According to r2SCAN-L, SnAg5 [#155] has a mean atomic volume of 19 Å³ per atom.